reaction Mo(CH2CHCH2)Cp(CO)2* → MoCp(CO)2* + CH2CHCH2* on Mo(111) by harmonic transition-state theory on optB88-vdW//rev-vdW-DF2 (remark: the same calculation in rev-vdW-DF2 missed its lab check on barriers; the barrier may be far too high, as the path may not begin at the reactant's lowest pose) -> decadic logarithm of the forward rate coefficient in s⁻¹ at 200 °C 1.9, decadic logarithm of the forward rate coefficient in s⁻¹ at 300 °C 4.2, decadic logarithm of the forward rate coefficient in s⁻¹ at 400 °C 5.8
the reaction Ir(C2H4)2(Cp)* → Ir(C2H4)2* + (Cp)* on Ir(100) by harmonic transition-state theory on r2SCAN+rVV10//rev-vdW-DF2 (remark: the same calculation in rev-vdW-DF2 missed its lab check on barriers; DFT didn't follow the whole path) -> decadic logarithm of the forward rate coefficient in s⁻¹ at 200 °C 10.4, decadic logarithm of the forward rate coefficient in s⁻¹ at 300 °C 10.7, decadic logarithm of the forward rate coefficient in s⁻¹ at 400 °C 10.9, log10 of the reaction probability per gas-surface collision at 300 °C 0.0
the reaction HI* → H* + I* on Rh(111) precovered with 1.9 (EtCp) per nm², 1.57 nm² cell by harmonic transition-state theory on RPBE//rev-vdW-DF2 (remark: the saddle is mainly another motion than the bond's breaking; the reactant is unbound in this method, so this means little) -> decadic logarithm of the forward rate coefficient in s⁻¹ at 200 °C 11.6, decadic logarithm of the forward rate coefficient in s⁻¹ at 300 °C 11.8, decadic logarithm of the forward rate coefficient in s⁻¹ at 400 °C 12.0